First-principles data

Within r2SCAN + spin-orbit coupling, hole carriers in rhombohedral TlDyS2 in R-3m is found to have a S at carrier concentration 1e+18 cm⁻³ and T = 600 K of 467 μV K⁻¹, a S at carrier concentration 1e+19 cm⁻³ and T = 600 K of 273 μV K⁻¹ and a S at carrier concentration 1e+20 cm⁻³ and T = 600 K of 109 μV K⁻¹.
Within HSE06 + spin-orbit coupling, conduction electrons in cubic thorium(IV) oxide is found to have a S at carrier concentration 1e+18 cm⁻³ and T = 600 K of -846 μV K⁻¹, a S at carrier concentration 1e+19 cm⁻³ and T = 600 K of -647 μV K⁻¹, a S at carrier concentration 1e+20 cm⁻³ and T = 600 K of -449 μV K⁻¹ and a S at carrier concentration 1e+21 cm⁻³ and T = 600 K of -253 μV K⁻¹.